| compound | case | functional | normal traction at 12% strain [GPa] |
|---|---|---|---|
| O_i at the Σ3(111)[1-10] STGB in bcc Mo | boundary area 0.17 nm² per oxygen atom, laterally clamped tension normal to the boundary at 0 K, bicrystal with 30 sites, least width 4.5 Å, boundary spacing 14 Å, clean bicrystal length as gauge length, tension counted positive | r²SCAN | 13.5 |